r2SCAN+rVV10 predicts that the reaction I(g) → I(surface) on bare Cu(100) following iodine adsorption, 11.8 × 10¹⁴ cm⁻² I added (in-plane supercell area: 1.01 nm2) (remark: this method missed its lab check; a rebuilt layer, which a real surface needn't reach) has a mean reaction energy (from zero up to this coverage) of -2.32 eV.

RPBE//r2SCAN+rVV10 gives the reaction H(g) → H(surface) on initially bare Mo(110), after adsorbing 7.2 H per nm² (0.84 nm² cell) (remark: r2SCAN+rVV10 missed its lab check) a mean reaction energy (from zero up to this coverage) of -2.89 eV.

RPBE//r2SCAN+rVV10 predicts that the reaction O(surface) + 2 HCl(g) → 2 Cl(surface) + H2O(g) on RuO<sub>2</sub>(110), initially unterminated, after 0.9 O/nm² were exchanged for 2 Cl each (in-plane supercell area: 1.18 nm2) (remark: not checked against measurements; its electronic state is in doubt) has a mean reaction energy (from zero up to this coverage) of -1.63 eV.

HSE06//r2SCAN+rVV10 gives the reaction HF(g) → HF(surface, split or whole) on AlN(10-10), with one NH2 on each top Al and one H on each top N, after adsorbing 2.2 HF per nm² (0.93 nm² cell) (remark: not checked against measurements) a mean reaction energy (from zero up to this coverage) of -1.67 eV and a mean reaction energy (from 1.1 per nm² up to this coverage) of -1.68 eV.

r2SCAN+rVV10 gives the reaction 1/2 F2(g) → F(surface) on initially bare Al(110), after adsorbing 26.7 F per nm² (0.90 nm² cell) (remark: this method missed its lab check; a rebuilt layer, which a real surface needn't reach) a mean reaction energy (from zero up to this coverage) of -4.97 eV and a mean reaction energy (from 17.8 per nm² up to this coverage) of -5.19 eV.

RPBE//r2SCAN+rVV10 predicts that the reaction H(surface) + HCl(g) → Cl(surface) + H2(g) on silicon (110), monolayer hydrogen-terminated (one H per top Si atom), after 9.6 H per nm² are replaced by chlorine (in-plane supercell area: 1.25 nm2) (remark: r2SCAN+rVV10 missed its lab check on metals) has a mean reaction energy (from zero up to this coverage) of -0.26 eV and a mean reaction energy (from 7.2 per nm² up to this coverage) of 0.13 eV.

rev-vdW-DF2//r2SCAN+rVV10 gives the reaction Cl(g) → Cl(surface) on initially bare Pd(110), after adsorbing 14.0 Cl per nm² (0.86 nm² cell) (remark: r2SCAN+rVV10 missed its lab check; a rebuilt layer, which a real surface needn't reach; its electronic state is in doubt; r2SCAN+rVV10's magnetism here may be an artefact) a mean reaction energy (from zero up to this coverage) of -2.71 eV.

r2SCAN+rVV10 gives the reaction HCl(g) → HCl(surface, split or whole) on initially bare GaN(10-10), after adsorbing 9.1 HCl per nm² (0.99 nm² cell) (remark: not checked against measurements; a rebuilt layer, which a real surface needn't reach) a mean reaction energy (from zero up to this coverage) of -2.22 eV and a mean reaction energy (from 6.1 per nm² up to this coverage) of -0.63 eV.